DFT results

We ran r²SCAN+rVV10 on a loss peak (mostly the O-H stretch of weakly hydrogen-bonded OH bonded to Si; the lower in wavenumber of 2 such) in the infrared difference spectrum (after less before, reacting groups only, field normal to the surface, 20 cm-1 line width) of the step O-MoCl4* + H2O → O-MoCl3(OH)* + HCl (earlier: MoCl5 binds at O-H and loses Cl as HCl) on α-cristobalite SiO2(101) with 4.9 single silanols per nm² (1.6 nm² cell) (remark: not checked against measurements; the product may have lower forms) and found that its decrease in IR intensity per cell (single-line equivalent, matched by peak height) is 100 km/mol.